First-principles data

r2SCAN+rVV10 gives N adsorbed on clean Nb(110), coverage 1.1 nm⁻² (0.92 nm² surface cell) (remark: this method missed its lab check on level shifts) an electron work function of 4.63 eV and a work function shift with respect to the unmodified surface of -0.06 eV.
rev-vdW-DF2 predicts that an adlayer of atomic O on Al/Ru-terminated RuAl(110) (1.01 nm² cell) (remark: the surface itself rearranges; at best metastable in rev-vdW-DF2; lies above a mixture of thinner and denser layers in rev-vdW-DF2; may be far too high, as forms that rebuild the surface were set aside) has a work function of the adsorbate-covered surface at 12.8 per nm² of 5.70 eV and an average net Bader charge on each adsorbate at 12.8 nm^-2 of -1.39 e.
rev-vdW-DF2 gives 1,3-cyclohexadiene adsorbed on Ir(100) (1.86 nm² cell, chd: 1,3-cyclohexadiene) a work function of the adsorbate-covered surface at 2.1 per nm² of 4.24 eV, an average net Bader charge on each adsorbate at 2.1 nm^-2 of -0.25 e, a work function of the adsorbate-covered surface at 2.7 per nm² of 4.10 eV and an average net Bader charge on each adsorbate at 2.7 nm^-2 of -0.29 e.
r2SCAN meta-GGA gives a free-standing 0.45 nm diameter [100] nanowire of Ta2Si in I4/mcm (6 atoms per repeat, as Ta4Si2) (remark: this method missed its lab check on elements' work functions) a Φ of 3.80 eV.